First-principles data

Within DFT-r2SCAN, a free-standing 0.87 nm thick (111) film of TiSi2 (Fddd) (with a the shortest axis and c the longest, 14 atomic layers, both faces Si-terminated and cut 0.28 Å above the next Si layer, with 4.4 N atoms/nm² adsorbed in an ordered layer on the top face, 300 K, current along [1-10], by projection on atomic spheres) is found to have a share of the ballistic conductance (layer 6 from the top, Si) of 2.0 %, a share of the ballistic conductance (layer 7 from the top, Si) of 1.6 %, a share of the ballistic conductance (layer 8 from the top, Si) of 2.0 %, a share of the ballistic conductance (layer 9 from the top, Si) of 1.8 %, a share of the ballistic conductance (layer 10 from the top, Ti) of 18.5 % and a share of the ballistic conductance (layer 11 from the top, Ti) of 17.9 %.